Calculations on a neutral vacancy on the hydrogen sublattice (next to 9 H and 3 Lu) in hexagonal LuH3 (supercell of 24 atoms) with CAM-B3LYP (remark: doubtful: the moment doesn't fit the electron count, so bands are partly filled on this k-mesh) yield a calculated largest eigenvalue gap in the neighborhood of the Fermi level of 0.201 eV, a calculated E_LUMO − E_HOMO of 0.000 eV, a net μ_spin per cell of 0.750 μ_B and a maximum local spin moment of 0.116 μ_B.

With HSE, we obtain for a neutral vacancy on the strontium sublattice in RaSrBr4 (radium strontium bromide) in R-3m (supercell of 24 atoms) (remark: doubtful: a hybrid seldom loses a moment, so this one has probably kept a false state from its start) a calculated largest eigenvalue gap in the neighborhood of the Fermi level of 5.016 eV, a net μ_spin per cell of 0.000 μ_B and a maximum local spin moment of 0.000 μ_B.

Calculations on Cd substituting for Ga (site 2 of 3) in Cu4Ga3AlO8 in P2/m (1 in 6) with r2SCAN0 yield a calculated largest eigenvalue gap in the neighborhood of the Fermi level of 2.191 eV, a calculated E_LUMO − E_HOMO of 0.000 eV, a net μ_spin per cell of 1 μ_B and a maximum local spin moment of 0.205 μ_B.

Calculations on Al substituting for Pt in PtS2O8 in C2/m (1 in 4) with HSE06+D3(BJ) yield a calculated largest eigenvalue gap in the neighborhood of the Fermi level of 2.944 eV, a calculated E_LUMO − E_HOMO of 0.450 eV, a net μ_spin per cell of 1 μ_B and a maximum local spin moment of 0.326 μ_B.

With HSE12s, we obtain for a neutral vacancy on the oxygen sublattice (next to 2 Fe and 2 Ni) in inverse spinel NiFe2O4 in Imma (supercell of 28 atoms) (remark: doubtful) a calculated largest eigenvalue gap in the neighborhood of the Fermi level of 1.313 eV.

With HSE, we obtain for BeO (beryllium oxide) in Pm-3n a calculated largest eigenvalue gap in the neighborhood of the Fermi level of 7.092 eV and a calculated E_LUMO − E_HOMO of 7.092 eV. Experiment gives BeO (wurtzite, P63mc) a band gap of 10.59 eV.

With HSE06+D3(BJ), we obtain for RhTe6Br3 in R-3c a calculated largest eigenvalue gap in the neighborhood of the Fermi level of 1.696 eV and a calculated E_LUMO − E_HOMO of 1.696 eV.

With HSE, we obtain for neutral interstitial titanium in Ti3SiO8 in Cm (supercell of 36 atoms) a calculated largest eigenvalue gap in the neighborhood of the Fermi level of 2.814 eV, a calculated E_LUMO − E_HOMO of 0.582 eV, a net μ_spin per cell of 2 μ_B and a maximum local spin moment of 1.041 μ_B.